DFT results

| Crystal | Space group | Functional | Result |
|---|---|---|---|
| Ti2MnPtSb2 | R3m | r2SCAN | platinum electric field gradient (V_zz) -3.42 ×10²¹ V/m²; quadrupole asymmetry parameter for platinum 0.00 |
| NbRh₆Ir₂ | C2/m, #12 | r2SCAN | abs(C_Q) for Ir 49.1 MHz; highest-frequency Ir NQR line 24.9 MHz |